DFT results

Task: estimate the DFT (r2SCAN) result for SrMgAg2Ge [Imm2].
Answer: bandwidth of hyperbolic dispersion 0.00 eV and avg. Im ε_inter for λ from 800 to 2500 nm 17

Q: What does r2SCAN+rVV10 give for SrH4P2O6 [P-1]?
A: The B/G is 1.83, the compressional wave velocity is 4.53 km s⁻¹, the S-wave velocity VS is 2.55 km s⁻¹, the vm is 2.83 km s⁻¹, the Debye temp. is 376 K and the κ_min is 1.1 W/m·K.